{"compound": "C15 HfCo2", "system": "hydrogen in an interstitial position (H_{i})", "method": "r²SCAN", "binding energy of one added H atom [eV]": -0.28, "volume that one added H atom takes up [Å³]": 3.2, "change of the cell's net moment with one H atom added [μB]": 0.49, "net moment lost on adding one H atom [μB]": -0.49}
{"compound": "Hf2MnCo3", "space_group": "R-3m", "system": "hydrogen in an interstitial position (H_{i})", "method": "r²SCAN", "binding energy of one added H atom [eV]": -0.08, "volume that one added H atom takes up [Å³]": 2.9, "change of the cell's net moment with one H atom added [μB]": 0.18, "net moment lost on adding one H atom [μB]": -0.18}
{"compound": "TaW4C5", "space_group": "P63/mmc", "system": "hydrogen in an interstitial position (H_{i})", "method": "r²SCAN", "binding energy of one added H atom [eV]": -0.74, "volume that one added H atom takes up [Å³]": 2.1, "change of the cell's net moment with one H atom added [μB]": 0.00}
{"compound": "Fe4CoAl", "space_group": "P4/mmm", "system": "hydrogen in an interstitial position (H_{i})", "method": "r²SCAN", "binding energy of one added H atom [eV]": -0.33, "volume that one added H atom takes up [Å³]": 3.4, "change of the cell's net moment with one H atom added [μB]": 0.11, "net moment lost on adding one H atom [μB]": -0.11}
{"compound": "BiIn2Te3", "space_group": "P-3m1", "system": "hydrogen in an interstitial position (H_{i})", "method": "r2SCAN+rVV10", "remark": "in a cell of 18 atoms", "binding energy of one added H atom [eV]": -0.74, "volume that one added H atom takes up [Å³]": 20.7}
{"compound": "CoPd2", "space_group": "Immm", "system": "hydrogen in an interstitial position (H_{i})", "method": "r²SCAN", "remark": "in a cell of 15 atoms", "binding energy of one added H atom [eV]": -0.16, "volume that one added H atom takes up [Å³]": 2.8}
{"compound": "YNi2P2", "space_group": "I4/mmm", "system": "hydrogen in an interstitial position (H_{i})", "method": "r²SCAN", "binding energy of one added H atom [eV]": -1.23, "volume that one added H atom takes up [Å³]": 3.9, "change of the cell's net moment with one H atom added [μB]": 0.00}
{"compound": "Mg11Zn4VS16", "space_group": "I4/mmm", "system": "interstitial H", "method": "r²SCAN", "binding energy of one added H atom [eV]": -1.36, "volume that one added H atom takes up [Å³]": 9.0, "change of the cell's net moment with one H atom added [μB]": -0.96}